First-principles data

Li2MgThTe4 [P2/m] was studied in DFT-r2SCAN, where its volume equals 28.9 Å³/atom.